## BAs (boron arsenide) [F-43m], in compression along [110], other stresses relaxed
r2SCAN results
transverse strain ε_⊥ orthogonal to [001] and the load under an applied compressive strain of 0.8%: 0.0 %
transverse strain ε_⊥ orthogonal to [001] and the load under an applied compressive strain of 2%: 0.0 %
transverse strain ε_⊥ orthogonal to [001] and the load under an applied compressive strain of 4%: 0.1 %
transverse strain ε_⊥ orthogonal to [001] and the load under an applied compressive strain of 6%: 0.1 %
transverse strain ε_⊥ orthogonal to [001] and the load under an applied compressive strain of 8%: 0.2 %
transverse strain ε_⊥ orthogonal to [001] and the load under an applied compressive strain of 10%: 0.1 %

## AlAs (aluminum arsenide) [F-43m], under a constant hydrostatic tension of 2 GPa, in tension along [100], other stresses relaxed, stress and strain counted from the hydrostatic state
r2SCAN results
transverse strain ε_[010] under an applied tensile strain of 15%: -3.2 %
transverse strain ε_[010] under an applied tensile strain of 17.5%: -3.5 %
transverse strain ε_[010] under an applied tensile strain of 20%: -3.7 %
transverse strain ε_[010] under an applied tensile strain of 22.5%: -3.8 %
transverse strain ε_[010] under an applied tensile strain of 25%: -3.9 %
transverse strain ε_[010] under an applied tensile strain of 27.5%: -3.9 %

## Mo (molybdenum) [Im-3m], ordered substitutional alloy with Ga occupying 1/16 of the Mo sites, neutral Mo15Ga cell of symmetry Pm-3m, in tension along [100], other stresses relaxed
r2SCAN results
transverse strain ε_[010] under an applied tensile strain of 15%: -4.5 %
transverse strain ε_[010] under an applied tensile strain of 17.5%: -5.7 %

## TiSi2 (titanium disilicide) [Fddd], C54 structure, axes b < a < c, in compression along [100], other stresses relaxed
r2SCAN results
[010] lateral strain at a longitudinal compressive strain of 0.8%: 0.0 %
[010] lateral strain at a longitudinal compressive strain of 2%: 0.1 %
[010] lateral strain at a longitudinal compressive strain of 4%: 0.3 %
[010] lateral strain at a longitudinal compressive strain of 6%: 0.4 %
[010] lateral strain at a longitudinal compressive strain of 8%: 0.5 %
[010] lateral strain at a longitudinal compressive strain of 10%: 0.7 %

## PtAl2 [Fm-3m], fluorite-type structure, under a constant hydrostatic tension of 2 GPa, in tension along [100], other stresses relaxed, stress and strain counted from the hydrostatic state
r2SCAN results
transverse strain ε_[010] under an applied tensile strain of 1%: -0.4 %
transverse strain ε_[010] under an applied tensile strain of 2.5%: -0.9 %
transverse strain ε_[010] under an applied tensile strain of 5%: -1.9 %
transverse strain ε_[010] under an applied tensile strain of 7.5%: -2.8 %

## InAs (indium arsenide) [F-43m], in compression along [100], other stresses relaxed
r2SCAN results
[010] lateral strain at a longitudinal compressive strain of 0.8%: 0.3 %
[010] lateral strain at a longitudinal compressive strain of 2%: 0.7 %
[010] lateral strain at a longitudinal compressive strain of 4%: 1.5 %
[010] lateral strain at a longitudinal compressive strain of 6%: 2.3 %
[010] lateral strain at a longitudinal compressive strain of 8%: 3.1 %
[010] lateral strain at a longitudinal compressive strain of 10%: 3.9 %

## TiAl3 (titanium trialuminide) [I4/mmm], D022 structure, in tension along [100], other stresses relaxed
r2SCAN results
transverse strain ε_[010] under an applied tensile strain of 13.1%: -6.6 %
transverse strain ε_[010] under an applied tensile strain of 13.8%: -12.3 %
transverse strain ε_[010] under an applied tensile strain of 15%: -15.0 %

## Cu (copper) [Fm-3m], ordered substitutional alloy with Li occupying 1/16 of the Cu sites, neutral Cu15Li cell of symmetry Im-3m, in tension along [110], other stresses relaxed
r2SCAN results
transverse strain ε_[001] under an applied tensile strain of 1%: -0.8 %
transverse strain ε_[001] under an applied tensile strain of 2.5%: -2.2 %
transverse strain ε_[001] under an applied tensile strain of 5%: -4.5 %
transverse strain ε_[001] under an applied tensile strain of 6.2%: -5.8 %
transverse strain ε_[001] under an applied tensile strain of 7.5%: -7.2 %
transverse strain ε_[001] under an applied tensile strain of 8.1%: -7.9 %